{"compound": "HfSiO4", "space_group": "I41/amd", "system": "defect pair of a N atom occupying an O lattice site and an Al atom occupying a Si lattice site, charge +1, spin 1/2, about C1 symmetry, nucleus: O with 1 Si at 1.63 Å and 2 Hf at 2.16 to 2.29 Å, 2.65 Å from the atom with the most spin", "method": "DFT-HSE06", "remark": "this charge is never the stable one", "principal ¹⁷O hyperfine value (smallest in size) [MHz]": -1.43, "principal ¹⁷O hyperfine value (middle in size) [MHz]": -1.71, "principal ¹⁷O hyperfine value (largest in size) [MHz]": -9.23, "core-polarization part of the isotropic ¹⁷O hyperfine coupling [MHz]": 1.86}
{"compound": "the reaction SiH3Cl* → SiH3* + Cl* on Co/Si-terminated CoSi(100) precovered with 2.6 acac per nm²", "system": "1.56 nm² cell, acac: acetylacetonate", "method": "r2SCAN+rVV10//rev-vdW-DF2", "remark": "the same calculation in rev-vdW-DF2 missed its lab check on clean surfaces' barriers; the barrier may be too high, as the path starts above the reactants' lowest state; the slab's lower magnetic state isn't used", "activation barrier from the adsorbed reactant [eV]": 0.69, "reverse activation barrier from the separately adsorbed products [eV]": 0.77, "energy of the transition state relative to the gas-phase reactant [eV]": -0.02}
{"compound": "C at the Si site near the SiO2/polar 4H-SiC interfaces, model no. 3", "system": "amorphous SiO2 on 4H-SiC(0001) (Si face), interface no. 1, 4.1 Å from the interface into the SiO2, site with 4 O nearest neighbours", "method": "DFT-HSE06", "remark": "one site in one model; one charge is only metastable; includes a wider rearrangement of the stack; this method missed its lab check; includes rebonding", "vertical level above valence band of 4H-SiC (charge +1 to 0) [eV]": 1.10, "relaxation energy after the vertical transition (charge +1 to 0) [eV]": 2.31, "mass-weighted displacement ΔQ between the charge states (+1/0) [amu^½ Å]": 15.5}
{"compound": "GaAs (F-43m) with Ca on 3.12% of the Ga sites (6.9×10²⁰ cm⁻³)", "system": "periodic array of neutral dopants, at the undoped r2SCAN lattice, no spin-orbit coupling", "method": "DFT-r2SCAN", "remark": "not checked against measurements", "number of free holes per dopant": 1}
{"compound": "h-BN", "space_group": "P63/mmc", "system": "defect pair of a C atom occupying a N lattice site and an Al atom occupying a B lattice site, at the measured lattice, charge +1, atom: B with 2 N at 1.42 to 1.45 Å and 1 C at 1.50 Å, 1.5 Å from the defect", "method": "DFT-r2SCAN", "Bader charge of B (ground state) [e]": 2.14, "change in the Bader charge of B (from the perfect crystal) [e]": -0.08}
{"compound": "Ge", "space_group": "Fd-3m", "system": "ordered alloy with Sn on 1 of 16 Ge sites, neutral Ge15Sn cell of symmetry R3m, in tension along [111], other stresses relaxed", "method": "DFT-PBEsol", "true tensile stress (at 15% tensile strain) [GPa]": 12.2, "true tensile stress (at 17.5% tensile strain) [GPa]": 12.6, "true tensile stress (at 20% tensile strain) [GPa]": 12.5, "true tensile stress (at 22.5% tensile strain) [GPa]": 11.7}
{"compound": "clean RuAl(110)", "system": "ordered monolayer of the carboxylic acid C13H26O2 (R-COOH → RCOO* + ½ H2, R = dodecyl)", "method": "BEEF-vdW on rev-vdW-DF2 geometries", "remark": "not checked against measurements; r2SCAN+rVV10's magnetism here may be an artefact; a small difference, which magnifies errors", "reaction energy per added molecule (on going from 3.19 to 3.99 per nm², negative if favourable) [eV]": -2.3, "reaction energy per added molecule (on going from 3.99 to 5.32 per nm², negative if favourable) [eV]": -0.7}
{"compound": "tetragonal SrTiO3", "space_group": "I4/mcm", "system": "vacancy of Sr, net spin 1 μB at charge -1 and 0 μB at charge -2", "method": "HISS", "remark": "one charge is never the lowest (negative U); depends on the cell's size; may include a distortion of the host itself; such barriers missed their lab check, and real ones can be far lower", "classical capture barrier from the configuration-coordinate curves (electron capture at charge -1) [eV]": 0.63}
{"compound": "a-InGaZnO (In:Ga:Zn = 1:3:6)", "system": "21 Ga atoms, defect-free, melt-quenched sample 5", "method": "DFT-r2SCAN", "remark": "such values missed their lab check; a learned potential made the glass", "mean size of the quadrupole coupling C_Q of ⁷¹Ga (over all) [MHz]": 15.8, "mean size of the quadrupole coupling C_Q of ⁷¹Ga (over the 15 bonded to 4 O) [MHz]": 14.7, "mean size of the quadrupole coupling C_Q of ⁷¹Ga (over the 6 bonded to 5 O) [MHz]": 18.5}
{"compound": "amorphous gallium-zinc oxide (2:1 Ga:Zn)", "system": "Ga atom (neighbours O at 1.83, 1.88 and 1.90 Å; nearest metal Ga at 2.72 Å; 1.77 Å from the defect) with the most spin in its sphere at an O vacancy holding one H (charge 0; as H on metal; the missing O was bonded to 2 Ga and 2 Zn; nearest metals Ga at 1.8 Å, Ga at 2.0 Å, Zn at 2.1 Å, Zn at 2.7 Å and Zn at 2.8 Å)", "method": "DFT-r2SCAN", "remark": "not checked against measurements; a learned potential made the glass; this method's Ga and In couplings were 30 to 70% too small in two measured radicals; the isotropic part lacks core polarization; this form is never the stable one in HSE06", "isotropic ⁶⁹Ga hyperfine coupling [MHz]": 2965, "principal ⁶⁹Ga hyperfine value (smallest in size) [MHz]": 2890, "principal ⁶⁹Ga hyperfine value (middle in size) [MHz]": 2891, "principal ⁶⁹Ga hyperfine value (largest in size) [MHz]": 3114}
{"compound": "wurtzite GaN", "system": "defect pair of a Ca atom occupying a Ga lattice site and a B atom occupying a Ga lattice site, q = -1", "method": "DFT-r2SCAN", "remark": "such values missed their lab check, which had only other elements", "initial-state Ga 2p binding-energy shift from the perfect crystal (mean over 2 atoms 2.6 Å from the defect's centre) [eV]": -0.18, "initial-state Ga 2p binding-energy shift from the perfect crystal (mean over 2 atoms 3.0 Å from the defect's centre) [eV]": -0.81, "initial-state Ga 2p binding-energy shift from the perfect crystal (mean over 2 atoms 3.9 Å from the defect's centre) [eV]": -0.08, "initial-state Ga 2p binding-energy shift from the perfect crystal (one atom 4.3 Å from the defect's centre) [eV]": -0.14, "initial-state Ga 2p binding-energy shift from the perfect crystal (one atom 4.6 Å from the defect's centre) [eV]": -0.55}
{"compound": "GeAsSe", "space_group": "Pnna", "system": "P interstitial", "method": "r2SCAN+rVV10 with HSE06 band edges", "remark": "a lower state may be missing; the guest may have taken a host atom's site; a charge may not be stable", "transition level above valence band (+1/0) [eV]": 0.83}
{"compound": "Zn-doped layered hexagonal BeO (4.17% of cation sites, layers held flat)", "system": "fully relaxed, single Be46Zn2O48 SQS", "method": "DFT (LDA)", "remark": "not checked against measurements", "lattice constant a [Å]": 2.712, "lattice constant c [Å]": 4.771}
{"compound": "an S vacancy near the interface of amorphous HfO2 on monolayer MoS2", "system": "1.5 Å into the monolayer MoS2 from interface 1, at a site bonded to 3 Mo", "method": "HSE06+D3(BJ)", "remark": "one site in one model; shallow levels aren't counted; a nearby site is lower; a lower state of another sort isn't counted; a broken-symmetry spin state", "stable charge with the Fermi level at the VBM of monolayer MoS2 [e]": 1, "stable charge with the Fermi level at the CBM of monolayer MoS2 [e]": -2}
{"compound": "monoclinic HfO2", "space_group": "P21/c", "system": "P atom occupying a Hf lattice site, charge state -1, P relaxed off-center", "method": "r2SCAN + T-matrix", "remark": "not checked against measurements; the defect's scattering is probably a little low; a charged defect's resonance can depend on the cell's size; the host's anharmonic force constants fit less well than usual", "lowest resonant phonon-scattering frequency (sharp or broad, from the scattering phase shifts) [THz]": 4.5}
{"compound": "HCOOH* → CHOH* + O* on Ru(0001) already carrying 2.0 × 10¹⁴ CH2CHCHCH2/cm²", "system": "surface cell area 1.02 nm²", "method": "harmonic transition-state theory on r2SCAN+rVV10//rev-vdW-DF2", "remark": "the same calculation in rev-vdW-DF2 missed its lab check on clean surfaces' barriers; an adsorbed state may be short-lived", "log10 of the backward rate constant in s⁻¹ (300 °C, per site at unit coverages)": 1.7}